DFT results

Calculations on the intermetallic Ag₃Cu₂ (101̄1) surface [R3̄m] (film thickness 12.0 Å) with vdW-DF3-opt1 yield a WF of 4.55 eV.

Calculations on the (010) surface plane of hafnium niobium titanium carbide HfNbTi₂C₄ [Cm] (film thickness 4.7 Å) with rev-vdW-DF2 yield a WF of 4.14 eV.

With HSE06, we obtain for the intermetallic La₄Sc (101) surface [I4/mmm] (film thickness 7.2 Å) a WF of 2.79 eV.

Calculations on the (100) surface plane of scandium zirconium silicide ScZrSi [P4/nmm] (film thickness 8.0 Å) with r2SCAN yield a WF of 3.38 eV.

Calculations on the (100) surface of TiTa [Cmmm] (6.9 Å film) with HSE12 (remark: doubtful: the cells may differ in a second way, such as a distortion that only some of them made, so their differences needn't come from the stated change) yield a WF of 4.92 eV.

With r2SCAN+SOC, we obtain for the intermetallic TaIr₃ (0001) surface [R3̄m] (film thickness 11.1 Å) a WF of 5.45 eV.

With r2SCAN+rVV10, we obtain for the (110) surface plane of hafnium telluride Hf₅Te₄ [I4/m] (film thickness 7.5 Å) a WF of 3.54 eV.

With r2SCAN+rVV10, we obtain for the intermetallic Sr₃NiAu (010) surface [C2/m] (film thickness 8.2 Å) a WF of 2.55 eV.

With PBEsol, we obtain for the (100) surface plane of hafnium tantalum silicide Hf₂Ta₃Si₄ [P2₁/c] (film thickness 12.8 Å) a WF of 4.71 eV.

With HSE12s, we obtain for the (100) surface of CoNiInSb [P21] (4.9 Å film) (remark: doubtful) a WF of 4.31 eV.

With PBEsol, we obtain for the intermetallic MgCu₂In (112̄0) surface [P6₃/mmc] (film thickness 10.9 Å) a WF of 4.50 eV.

With PBEsol, we obtain for the (0001) surface of Sc4Ir2Rh [R-3m] (14.6 Å film) a WF of 2.88 eV.